r2SCAN+U gives MgCoO₂ (P2₁/m) (T/K = 300) a median MFP of heat-carrying phonons of 60 nm, a median group velocity vg of the heat carriers of 4.3 km/s and a median relaxation time τ of the heat carriers of 13 ps.

r2SCAN+rVV10 predicts that Cs₃SbS₃ (P2₁3) has an average self-force constant of Cs of 29 N/m, an average self-force constant of Sb of 182 N/m and an average self-force constant of S of 80 N/m.

DFT-r2SCAN predicts that Cu₄CdZnSn₂S₈ (P-42m) (T/K = 300) has a lattice contribution to the thermal conductivity along a within one grain of size 100 nm of 3.3 W/(m K), an intragranular κ_lat along the b axis (grain size 100 nm) of 3.3 W/(m K) and an intragrain lattice thermal conductivity along c for a grain size of 100 nm of 2.2 W/(m K).

DFT-r2SCAN predicts that BeP₂ (beryllium diphosphide) (C2/c) has a first moment of the normalized beryllium partial phonon density of states of 540 1/cm and a first moment of the normalized phosphorus partial phonon density of states of 329 1/cm.

r2SCAN+U predicts that K₄Fe₂O₅ (P2₁/c) has a ΔEf of -1.72 eV/atom.

DFT-r2SCAN gives double perovskite Ba₂CaTeO₆ (T/K = 300) a wavenumber below which modes carry 50% of the heat in a polycrystal with 100 nm grains of 87 1/cm and a wavenumber below which modes carry 90% of the heat in a polycrystal with 100 nm grains of 283 1/cm.

DFT-r2SCAN predicts that GaCrV₃Se₈ (R3m) (T/K = 600) has a lattice thermal conductivity (kL) of 2.9 W/(m K), a lattice thermal conductivity κ_pure of isotopically pure material of 2.9 W/(m K), a phonon thermal conductivity κph in grains of size 100 nm of 1.9 W/(m K), a lattice heat diffusivity of 1.5 mm²/s, a constant-volume heat capacity of 1.91 MJ/(m³ K) and a Cv-weighted anharmonic phonon linewidth as % of frequency of 2.6.

DFT-r2SCAN predicts that Tm6ReO12 (R-3) has a first moment of the normalized thulium partial phonon density of states of 140 1/cm, a first moment of the normalized rhenium partial phonon density of states of 192 1/cm and a first moment of the normalized oxygen partial phonon density of states of 432 1/cm.

DFT-r2SCAN predicts that La3ONSe2 (C2/m) (at 600 K) has a cutoff frequency for 50% of the phonon heat transport of 45 1/cm and a cutoff frequency for 90% of the phonon heat transport of 153 1/cm.

DFT-r2SCAN gives MgPt₃(SO₄)₆ (R3) a constant-volume specific heat capacity at 298 K of 0.456 J g⁻¹ K⁻¹.

r2SCAN+rVV10 gives NiPdS₄ (C2/c) (T/K = 600) a median phonon group velocity (heat-carrying modes, κ_max direction) of 3.1 km/s and a median relaxation time τ of the heat carriers in the direction of maximum thermal conductivity of 3.9 ps.

r2SCAN+U and HSE06 gives K2FeF5 (C2/m) a largest ωLO among the polar modes of 574 1/cm.

DFT-r2SCAN gives LuYO₂(O₂) (Cm) (T/K = 600) a κL along a of 8.1 W/(m K), a lattice thermal conductivity κl in the b direction of 7.6 W/(m K) and a c-axis phonon thermal conductivity kph of 5.7 W/(m K).

DFT-r2SCAN predicts that Y₃O₃S (R-3) has a first moment of the normalized yttrium partial phonon density of states of 184 1/cm, a first moment of the normalized oxygen partial phonon density of states of 406 1/cm and a first moment of the normalized sulfur partial phonon density of states of 246 1/cm.

As measured, Sb2Se3 (Pnma) has a cohesive energy of 2.82 eV per atom (heats of formation) and a formation enthalpy of -128.7 kJ/mol (298.15 K, weighted average of two determinations, calorimetry). As measured, Sb2Se3 (orthorhombic, Pnma) has a density of 5.81 g/cm³. r2SCAN+rVV10 gives Sb₂Se₃ (diantimony triselenide) (Fdd2) an energy above the convex hull of 107 meV atom⁻¹, an energy of cohesion of 2.92 eV/atom, a density of 5.61 g/cm³ and a spin-orbit-corrected formation energy per atom of -0.174 eV/atom.

DFT-r2SCAN predicts that MgCr2SnSe6 (R3) (at 300 K) has a cutoff frequency for 50% of the phonon heat transport of 43 1/cm and a cutoff frequency for 90% of the phonon heat transport of 102 1/cm.